Computed values

PBEsol run on GeSb₂SeTe₃, ultrathin sheet, +1.2% in-plane uniaxial strain perpendicular to the shortest lattice vector (remark: doubtful) finished: electron affinity = 5.11 eV
r²SCAN run on MoSSe, ultrathin sheet, -3% equibiaxial in-plane strain finished: electron affinity = 3.91 eV
PBEsol run on aluminum monoselenide, ultrathin sheet finished: electron affinity = 3.58 eV
PBEsol run on WSSe, ultrathin sheet, +1% equibiaxial in-plane strain (remark: doubtful) finished: electron affinity = 3.40 eV
LAK run on ZrMo2O8, sheet, +2% biaxial strain in its plane finished: electron affinity = 5.38 eV
PBE+D3(BJ) run on antimony telluride, ultrathin sheet finished: electron affinity = 4.14 eV
PBE run on BiSbTe3, sheet finished: electron affinity = 4.29 eV
revPBE run on BiCl3, sheet, +1.6% uniaxial strain in its plane, at right angles to a shortest lattice vector finished: electron affinity = 4.31 eV
LAK run on tungsten ditelluride, ultrathin sheet finished: electron affinity = 3.60 eV
LDA run on As2Se3, sheet, +1.2% uniaxial strain along a shortest lattice vector finished: electron affinity = 4.70 eV
PBEsol+D3(BJ) run on bismuth selenide, ultrathin sheet finished: electron affinity = 4.95 eV
PBE run on arsenic trisulfide, ultrathin sheet, at the lattice parameters of As₂Se₃ finished: electron affinity = 4.98 eV
PBE run on Bi₂Te₂Se, ultrathin sheet (remark: doubtful) finished: electron affinity = 4.90 eV
HSE06 run on tin monosulfide, ultrathin sheet, uniaxial strain of +0.8% parallel to the shortest primitive vector finished: electron affinity = 2.89 eV
r²SCAN run on SrSbSe₂F, ultrathin sheet finished: electron affinity = 4.69 eV
PBE0@PBE run on indium monoselenide, ultrathin sheet, +2.4% in-plane uniaxial strain perpendicular to the shortest lattice vector, other dimensions fixed finished: electron affinity = 4.16 eV